Calculated properties

r²SCAN ΔSCF on r²SCAN+rVV10 geometries predicts that a surface Ir atom (bonded to 9 Ir, and to N of the adsorbate; 0.1 Å above the adsorbate-free surface's top heavy atom; one of 2 alike) beside the adsorbed product of the step Ti(NMe2)4 → Ti(NMe2)3* + NMe2* on Ir(111) (clean surface) (0.98 nm⁻² coverage) (remark: its lab check passed, but had no case like this; the product may have lower forms) has an Ir 4f7/2 core-level binding energy relative to EF (calibrated against one experimental peak) of 60.53 eV, an Ir 4f7/2 core-level shift with respect to the substrate line of -0.28 eV, an Ir 4f7/2 core-level shift excluding final-state screening, relative to the same line of the substrate of -0.33 eV and a final-state relaxation term in BE(Ir 4f7/2) − BE(substrate Ir 4f7/2) of 0.05 eV.